[r2SCAN] Zr₂TiAl₃ intermetallic [P6₃/mmc, #194]: Bader volume averaged over Zr sites = 18.0 Å3, Bader volume averaged over Ti sites = 14.0 Å3, Bader volume averaged over Al sites = 20.2 Å3
[r2SCAN] Ca4 H2 O11 Si3 [Ama2, #40]: Bader volume averaged over Ca sites = 11.9 Å3, Bader volume averaged over H sites = 2.2 Å3, Bader volume averaged over Si sites = 2.8 Å3, Bader volume averaged over O sites = 16.4 Å3
[r²SCAN+U+rVV10] EuMnI₄ (europium manganese iodide) [P2/m, #10]: Bader volume averaged over Eu sites = 21.6 Å3, Bader volume averaged over Mn sites = 14.2 Å3, Bader volume averaged over I sites = 48.5 Å3
[r²SCAN+U] Sr₄NiFe₃O₁₂ (strontium nickel iron oxide) [Im3̄m, #229]: Bader volume averaged over Sr sites = 14.9 Å3, Bader volume averaged over Ni sites = 7.4 Å3, Bader volume averaged over Fe sites = 6.5 Å3, Bader volume averaged over O sites = 11.6 Å3
[r2SCAN] La₃NiAl₄ intermetallic [Pmmn, #59]: Bader volume averaged over La sites = 25.6 Å3, Bader volume averaged over Ni sites = 22.4 Å3, Bader volume averaged over Al sites = 24.1 Å3
[r²SCAN+rVV10] Br2 Si1 Y2 [R3̄m, #166]: Bader volume averaged over Y sites = 16.0 Å3, Bader volume averaged over Si sites = 34.2 Å3, Bader volume averaged over Br sites = 38.0 Å3
[r2SCAN] Ti4Mo2Au3C3 [C2/c]: Bader volume averaged over Ti sites = 9.2 Å3, Bader volume averaged over Mo sites = 13.7 Å3, Bader volume averaged over Au sites = 22.4 Å3, Bader volume averaged over C sites = 11.4 Å3
[r2SCAN] Y4InGa3 [Pmm2]: Bader volume averaged over Y sites = 18.3 Å3, Bader volume averaged over In sites = 34.5 Å3, Bader volume averaged over Ga sites = 30.8 Å3
[r2SCAN] Ge1 La2 N1 Ni1 [P2₁/m, #11]: Bader volume averaged over La sites = 22.2 Å3, Bader volume averaged over Ni sites = 16.2 Å3, Bader volume averaged over Ge sites = 29.1 Å3, Bader volume averaged over N sites = 14.9 Å3
[r2SCAN] Au₈ZnSn₂ intermetallic [C2/m, #12]: Bader volume averaged over Au sites = 20.2 Å3, Bader volume averaged over Zn sites = 11.0 Å3, Bader volume averaged over Sn sites = 19.8 Å3
[r²SCAN+U] Zn₂FeV₃O₁₁ (zinc iron vanadium oxide) [P1̄, #2]: Bader volume averaged over Zn sites = 9.9 Å3, Bader volume averaged over Fe sites = 7.6 Å3, Bader volume averaged over V sites = 7.2 Å3, Bader volume averaged over O sites = 14.3 Å3
[r2SCAN] Ge1 P1 Pd5 [P4/mmm, #123]: Bader volume averaged over Pd sites = 15.5 Å3, Bader volume averaged over Ge sites = 14.2 Å3, Bader volume averaged over P sites = 12.3 Å3
[r2SCAN] FeCoIr₂ intermetallic [P4/mmm, #123]: Bader volume averaged over Fe sites = 9.2 Å3, Bader volume averaged over Co sites = 9.7 Å3, Bader volume averaged over Ir sites = 16.6 Å3
[r²SCAN+rVV10] TlSn₂Br₆ (thallium tin bromide) [C2/m, #12]: Bader volume averaged over Tl sites = 32.0 Å3, Bader volume averaged over Sn sites = 23.8 Å3, Bader volume averaged over Br sites = 38.7 Å3
[r2SCAN] ScHf₃V₈ intermetallic [Cm, #8]: Bader volume averaged over Sc sites = 11.7 Å3, Bader volume averaged over Hf sites = 17.3 Å3, Bader volume averaged over V sites = 17.6 Å3
[r2SCAN] CrCo₂ZnC (chromium cobalt zinc carbide) [P4/mmm, #123]: Bader volume averaged over Cr sites = 10.1 Å3, Bader volume averaged over Co sites = 11.3 Å3, Bader volume averaged over Zn sites = 13.3 Å3, Bader volume averaged over C sites = 8.7 Å3
[r2SCAN] NiPt₅ intermetallic [Cmmm, #65]: Bader volume averaged over Ni sites = 9.8 Å3, Bader volume averaged over Pt sites = 15.7 Å3
[r2SCAN] ZrCo₄Au intermetallic [F4̄3m, #216]: Bader volume averaged over Zr sites = 12.8 Å3, Bader volume averaged over Co sites = 12.1 Å3, Bader volume averaged over Au sites = 19.6 Å3
[r²SCAN+U] Ac1 Cr1 O6 Te1 [P312, #149]: Bader volume averaged over Cr sites = 7.8 Å3, Bader volume averaged over Ac sites = 22.6 Å3, Bader volume averaged over Te sites = 8.5 Å3, Bader volume averaged over O sites = 14.6 Å3
[r2SCAN] AgNbF6 [P-31c]: Bader volume averaged over Ag sites = 20.5 Å3, Bader volume averaged over Nb sites = 8.5 Å3, Bader volume averaged over F sites = 16.2 Å3
[r2SCAN] SrMg₃Au intermetallic [P2₁/m, #11]: Bader volume averaged over Sr sites = 21.1 Å3, Bader volume averaged over Mg sites = 20.0 Å3, Bader volume averaged over Au sites = 47.0 Å3
[r2SCAN] Zr₃Tc₂Au intermetallic [P4/mmm, #123]: Bader volume averaged over Zr sites = 13.9 Å3, Bader volume averaged over Tc sites = 22.2 Å3, Bader volume averaged over Au sites = 24.6 Å3
[r2SCAN] BaRh₄As₁₂ (barium rhodium arsenide) [Im3̄, #204]: Bader volume averaged over Ba sites = 22.9 Å3, Bader volume averaged over Rh sites = 17.1 Å3, Bader volume averaged over As sites = 19.2 Å3
[r2SCAN] Hf₁₂TiN₇ (hafnium titanium nitride) [R3̄, #148]: Bader volume averaged over Hf sites = 17.1 Å3, Bader volume averaged over Ti sites = 8.4 Å3, Bader volume averaged over N sites = 11.8 Å3